First-principles data

We ran PBEsol ΔSCF on r2SCAN geometries on an added F atom (bonded to 5 Ti at 2.06 to 2.52 Å; 1.6 Å into the electrode from the electrode's outer plane that the polarization points towards) at interstitial F (1.6 Å into the electrode from the electrode's outer plane that the polarization points towards) in a stack of TiN(111)/orthorhombic Hf0.5Zr0.5O2/TiN(111) stack with 5.6 additional O atoms per nm² (remark: atoms' shifts narrowly missed their lab check; one small model of the interface; the oxide has a head-to-head domain wall; includes a wider rearrangement of the stack; atoms move off their sites; the defect has rebonded away from its first site) and found that its F 1s XPS peak position in binding energy (EF = 0, calibrated to one measured peak) is 686.01 eV.
We ran PBEsol ΔSCF on r2SCAN+rVV10 geometries on a surface F atom (bonded to Si, and to Zr of the adsorbate; 0.5 Å below the adsorbate-free surface's top heavy atom) beside intact adsorbed ZrCl4 on a-SiO2 (4.1 F/nm²) (areal coverage of 0.69 per square nanometer) (remark: its lab check passed, but had no case like this; one small patch, and a learned potential made the glass; the surface is metastable, as it has a lower form) and found that its F 1s core-level binding energy (CLBE, from the surface's pre-adsorption vacuum level, aligned to one measured peak) is 693.68 eV.
We ran PBEsol ΔSCF on r2SCAN+rVV10 geometries on an F atom (bonded to Si) of intact adsorbed SiF4 on hydroxylated monoclinic ZrO2(-111), with 4.5 bridging OH per nm² (coverage 0.75 per nm²) (remark: its lab check passed, but had no case like this; a bond of the surface opens) and found that its F 1s core-level binding energy (CLBE, from the surface's pre-adsorption vacuum level, aligned to one measured peak) is 690.11 eV.
We ran HSE06 ΔSCF on r2SCAN+rVV10 geometries on an F atom (bonded to C; F-C 1.39 Å; one of 3 alike) of intact adsorbed hexafluorobutadiene on bare (0001)-oriented β-Si3N4 surface (areal coverage of 0.67 per square nanometer) (remark: its lab check passed, but had no case like this; the surface is metastable, as it has a lower form; at best metastable, as a reacted form is lower) and found that its F 1s core-level binding energy (CLBE, from the surface's pre-adsorption vacuum level, aligned to one measured peak) is 692.09 eV.
When an F atom (bonded to Si, and to Hf of the surface) of intact adsorbed SiF2 on amorphous HfO2 with a surface OH density of 6.7 nm⁻² (areal coverage of 0.84 per square nanometer) is calculated with r2SCAN ΔSCF on r2SCAN+rVV10 geometries (remark: its lab check passed, but had no case like this; one small patch, and a learned potential made the glass), the F 1s core-level binding energy (CLBE, from the surface's pre-adsorption vacuum level, aligned to one measured peak) is 690.38 eV.
We ran HSE06 ΔSCF on r2SCAN+rVV10 geometries on an F atom (bonded to C; F-C 1.32 Å; one of 3 alike) of intact adsorbed hexafluoroacetylacetone (enol) on bare (010)-oriented β-Ga2O3 surface (areal coverage of 0.73 per square nanometer) (remark: its lab check passed, but had no case like this; the surface is metastable, as it has a lower form; at best metastable, as a reacted form is lower; a bond of the surface opens) and found that its F 1s core-level binding energy (CLBE, from the surface's pre-adsorption vacuum level, aligned to one measured peak) is 694.54 eV.
We ran r2SCAN ΔSCF on r2SCAN+rVV10 geometries on an F atom (bonded to W; one of 5 alike) of intact adsorbed WF6 on unpassivated germanium (100) in the p(2×2) tilted-dimer structure (areal coverage of 0.78 per square nanometer) (remark: its lab check passed, but had no case like this; partly dissociated, with a bond stretched by over 18%; less sure, as electrons probably drifted into a level that the hole pulls down) and found that its F 1s core-level binding energy (CLBE, from the surface's pre-adsorption vacuum level, aligned to one measured peak) is 689.95 eV.
When an F atom (in CF2; bonded to C; one of 2 alike) of reacted CF2 (turned into C2H3F2 (with CH3 from the slab, on Si)) on Si(111), with one CH3 on each top Si atom (coverage 0.87 per nm²) is calculated with r2SCAN ΔSCF on r2SCAN+rVV10 geometries (remark: other products may be lower), the F 1s core-level binding energy (CLBE, from the surface's pre-adsorption vacuum level, aligned to one measured peak) is 690.51 eV.
We ran HSE06 ΔSCF on r2SCAN+rVV10 geometries on an F atom (no bond to the surface; accepting 3 H bonds from O) of reacted HF (split into F (with no bond to the surface) and H (on O)) on (0001) face of AlN with three quarters of its outermost aluminum atoms bound to OH and the remainder to H2O (areal coverage of 1.00 per square nanometer) (remark: its lab check passed, but had no case like this; the slab has an unscreened polarization field; the surface is metastable, as it has a lower form; the slab's own field lowers the top's lines by roughly 0.55 eV against the substrate's; other products may be lower) and found that its F 1s core-level binding energy (CLBE, from the surface's pre-adsorption vacuum level, aligned to one measured peak) is 689.12 eV.
When an F atom (bonded to Cl; accepting an H bond from O; one of 3 alike) of intact adsorbed ClF3 on Si0.5Ge0.5(100) slab with one Si-bound OH and one Ge-bound H per dimer, alternating between the two sides of the row (areal coverage of 0.82 per square nanometer) is calculated with PBEsol ΔSCF on r2SCAN+rVV10 geometries (remark: one random arrangement of the alloy; at best metastable, as a reacted form is lower; less sure, as electrons probably drifted into a level that the hole pulls down), the F 1s core-level binding energy (CLBE, from the surface's pre-adsorption vacuum level, aligned to one measured peak) is 688.32 eV.
We ran PBEsol ΔSCF on r2SCAN+rVV10 geometries on an F atom (bonded to 3 Ta of the surface; one of 2 alike) of reacted WF6 (split into F4W (on Ta) and 2 × F (on Ta)) on uncovered (110) face of tantalum (areal coverage of 0.81 per square nanometer) (remark: its lab check passed, but had no case like this; other products may be lower) and found that its F 1s core-level binding energy (CLBE, Fermi-level reference, aligned to one measured peak) is 685.48 eV.
We ran r2SCAN ΔSCF on r2SCAN+rVV10 geometries on an F atom (in F4Mo; bonded to Mo; one of 2 alike) of reacted MoF6 (split into F4Mo (on Ta) and 2 × F (on Ta)) on bare θ-TaN(0001), ending in Ta (areal coverage of 1.12 per square nanometer) (remark: its lab check passed, but had no case like this; the surface is metastable, as it has a lower form; other products may be lower) and found that its F 1s core-level binding energy (CLBE, Fermi-level reference, aligned to one measured peak) is 683.96 eV.
When a surface F atom (bonded to Zn, and to Ga of the adsorbate; 0.3 Å below the adsorbate-free surface's top heavy atom) beside reacted GaMe3 (split into C2H6Ga (on F and O) and CH3 (on Zn)) on fluorinated wurtzite ZnO(10-10), with 11.9 F per nm² (coverage 0.75 per nm²) is calculated with r2SCAN ΔSCF on r2SCAN+rVV10 geometries (remark: its lab check passed, but had no case like this; the surface is metastable, as it has a lower form; other products may be lower), the F 1s core-level binding energy (CLBE, from the surface's pre-adsorption vacuum level, aligned to one measured peak) is 691.32 eV.
We ran PBEsol ΔSCF on r2SCAN+rVV10 geometries on an F atom (in F5Mo; bonded to Mo, and to W of the surface; one of 2 alike) of reacted MoF6 (split into F5Mo (on O and W) and F (on W)) on W(110)-(2×1)-O (θ = 1/2, 3-fold hollow sites) (areal coverage of 0.88 per square nanometer) (remark: its lab check passed, but had no case like this; other products may be lower) and found that its F 1s core-level binding energy (CLBE, Fermi-level reference, aligned to one measured peak) is 684.63 eV.
When an F atom (bonded to Ti) of intact adsorbed TiF4 on bare Mo(110) (coverage 0.89 per nm²) is calculated with PBEsol ΔSCF on r2SCAN+rVV10 geometries (remark: its lab check passed, but had no case like this), the F 1s core-level binding energy (CLBE, Fermi-level reference, aligned to one measured peak) is 684.09 eV.
We ran HSE06 ΔSCF on an added F atom (bonded to 1 Hf at 1.95 Å; 1.0 Å into the amorphous InGa3Zn2O8 from the interface) at an O vacancy with added 2 F (charge 0; 1.4 Å into the amorphous InGa3Zn2O8 from the interface) in a stack of HfO2 on InGa3Zn2O8 (both amorphous) (remark: atoms' shifts narrowly missed their lab check; one small model of the interface; includes a wider rearrangement of the stack) and found that its F 1s peak position (binding energy, amorphous InGa3Zn2O8 VBM at zero, calibrated to one experimental peak) is 681.13 eV.